| Formula | Space group | Functional | Remark | Net moment [μB/atom] |
|---|---|---|---|---|
| ScP5 | P2_1/m, no. 11 | r2SCAN | - | 0.00 |
| lithium molybdate (Li2MoO4) | I-42m, no. 121 | r2SCAN | - | 0.00 |
| BaSrPb2O6 | P2_1/m, no. 11 | r2SCAN | - | 0.00 |
| Ba3(O2)F4 | C2/m | r²SCAN+rVV10 | - | 0.00 |
| AlVMo2O6 | R32, no. 155 | r²SCAN+U | - | 0.00 |
| Ta2CrB2 | P4/mbm, no. 127 | r2SCAN | - | 0.00 |
| La2Hg3Ga | P6/mmm | r2SCAN | - | 0.07 |
| titanium dioxide (TiO2) | I4/mmm, no. 139 | HSE06 | - | 0.00 |
| RaBaHf2O6 | P6_3/mmc, no. 194 | r2SCAN | - | 0.00 |
| NaCuZrS3 | Cmcm, no. 63 | PBE | - | 0.00 |
| Mn5Fe2Ir9 | I4/mmm, no. 139 | r2SCAN | - | 0.11 |
| LuZrHgGa2 | Cmmm, no. 65 | r2SCAN | - | 0.00 |
| NiAuSnBi | P3m1, no. 156 | r2SCAN | - | 0.00 |
| Sr2SnWO6 | P2_1/c, no. 14 | r²SCAN+U | - | 0.00 |
| Y2Pt3Al | R-3m, no. 166 | r2SCAN | - | 0.00 |
| K2Mn3CuP3 | Ama2, no. 40 | r2SCAN | - | 0.00 |
| Sc3Au4C | Immm, no. 71 | r2SCAN | - | 0.12 |
| Mn4Ni7Cu2Ge3 | R3m | r2SCAN | - | 1.12 |
| La2Ru2Cl | P-6m2, no. 187 | r²SCAN+rVV10 | the magnetic order is undecided | 0.26 |
| cubic Pb2ScNbO6 | Fm-3m | r²SCANh | - | 0.00 |
| Sc3Ta5V16 | P-43m, no. 215 | r2SCAN | - | 0.37 |
| LiCrGeO4 | P-4m2 | r²SCAN+U | - | 0.00 |
| Cs2PtBi2 | Cmmm, no. 65 | PBE | - | 0.00 |
| PbGeF6 | R-3m, no. 166 | r²SCANh | - | 0.00 |
| Cs9GdTe6 | I-4, no. 82 | PBE | - | 0.44 |
| SrCuSF | P4/nmm | HSE06 | - | 0.00 |
| ScTi4Cl10 | P1, no. 1 | r²SCAN+U+rVV10 | - | 0.00 |
| BaFeH8 | P4/nmm, no. 129 | r2SCAN | - | 0.00 |
| Ag2PdCl5 | P-1 | r2SCAN | - | 0.00 |
| V5C3H2 | C2/m, no. 12 | r2SCAN | - | 0.00 |
| FeCo2As | Fm-3m | r2SCAN | - | 1.64 |
| Sc3CoC4 | Immm, no. 71 | PBE | - | 0.00 |